GGA-PBEsol predicts that RuTi<sub>5</sub> [P4/mmm, tetragonal] has a computed band gap of 0.00 eV.
HSE gives V<sub>Sc</sub><sup>×</sup> in ScSbO<sub>4</sub> [C2/c, monoclinic] (24 atoms per supercell) a computed widest gap near the Fermi level of 1.585 eV, a computed gap between filled and empty levels of 0.193 eV, a net spin moment of the cell of 3 μB and a largest spin moment on one atom of 0.724 μB.
GGA-PBEsol gives the (100) surface of Li2SrSnSe4 [I-42m] (10.5 Å film) an ionization energy of 6.22 eV.
HSE predicts that V<sub>N</sub><sup>×</sup> (site 3 of 4) in ordered Sc<sub>0.875</sub>Ga<sub>0.125</sub>N [C2/m, monoclinic] (relative to the pure elements, supercell of 32 atoms) (remark: doubtful: it includes the strain energy of another functional's geometry) has a formation energy of 3.98 eV.
HSE predicts that Ag<sub>3</sub>CsSe<sub>2</sub> [C2/m, monoclinic] has a computed widest gap near the Fermi level of 0.989 eV and a computed gap between filled and empty levels of 0.989 eV.
HISS+SOC predicts that the (10-10) surface of Nb2W3Mo4 [P-3m1] (7.7 Å film) has a work function of 4.07 eV.
PET-OMat-S (machine-learned potential) predicts that Li substituting for Ti in rock-salt TiN [Fm-3m] (1 in 16) has a substitution energy of 1.34 eV.
HSE predicts that a MgBaF<sub>4</sub>(010) slab [Cmc2<sub>1</sub>, orthorhombic] (thickness t = 14.6 Å) has an electron affinity of 0.87 eV.
vdW-DF-C09 gives a Pd<sub>2</sub>IrLa<sub>3</sub>Mg<sub>3</sub>(10-10) slab [P-62m, hexagonal] (thickness t = 19.4 Å) a density of states within about 0.2 eV of the Fermi level of 0.723 states/eV per atom.
HSE gives V<sub>3</sub>Ti<sub>2</sub>C<sub>4</sub> [C2/m, monoclinic] a computed band gap of 0.00 eV.
r2SCAN+D3(BJ) predicts that Ga<sub>In</sub> in InRh<sub>4</sub>TiMg<sub>2</sub> [P4/mmm, tetragonal] (1 out of 4) has a substitution energy of -0.48 eV.
HISS predicts that an AlNiGd(10-10) slab [P-62m, hexagonal] (thickness t = 11.8 Å) (remark: doubtful: it includes the strain energy of another functional's geometry) has a surface energy of 1.49 J/m2.